DFT results

[HSE06] monoclinic zirconium dioxide, O self-interstitial paired with the H interstitial (O_i–H_i), charge 0, spin 1/2, about C1 symmetry, nucleus: Zr with 8 O at 2.06 to 2.36 Å, 4.26 Å from the atom with the most spin (remark: this charge is never the stable one): ⁹¹Zr quadrupole coupling constant C_Q = -29.3 MHz, quadrupole asymmetry parameter = 0.42, integrated spin magnetization in the atom's Voronoi volume = 0.008 electrons, site-projected net spin of s character (PAW sphere) = 0.001 electrons, site-projected net spin of p character (PAW sphere) = 0.001 electrons, atomic d spin population ρ_d (PAW sphere) = 0.004 electrons
[HSE06] ordered Hf0.5Zr0.5O2 (space group Pc), Zr vacancy (V_Zr), polar orthorhombic phase, Hf and Zr in alternate (001) planes, charge -1, spin 1/2, about C1 symmetry, nucleus: Zr with 7 O at 2.09 to 2.32 Å, 2.98 Å from the atom with the most spin (remark: the state is in doubt): ⁹¹Zr quadrupole coupling constant C_Q = -36.6 MHz, quadrupole asymmetry parameter = 0.86, integrated spin magnetization in the atom's Voronoi volume = 0.008 electrons, site-projected net spin of s character (PAW sphere) = 0.003 electrons, site-projected net spin of p character (PAW sphere) = 0.002 electrons, atomic d spin population ρ_d (PAW sphere) = 0.002 electrons